{"compound": "Y3ScSb4", "space_group": "Pm-3m", "method": "r²SCAN+rVV10", "bulk modulus B0 [GPa]": 67}
{"compound": "CoNi2OsRhIr2Pt3", "space_group": "P4mm", "method": "GGA-PBEsol", "E_f [eV atom⁻¹]": -0.04}